## reaction MoHCp(CO)3* → MoH(CO)3* + (Cp)* on Mo(110) precovered with 9.1 NH per nm², simulation cell of 1.75 nm² in the surface plane
harmonic transition-state theory on r2SCAN+rVV10//rev-vdW-DF2 results
remark: the same calculation in rev-vdW-DF2 missed its lab check on clean surfaces' barriers; the layer has a lower arrangement that the search missed; the barrier may be far too high, as the path may not begin at the reactant's lowest pose; only an estimate, as no saddle converged; may be too fast, as any rise to the separated fragments isn't counted
log10 of the reactive sticking coefficient at 300 °C, neglecting site blocking by the layer: 0.0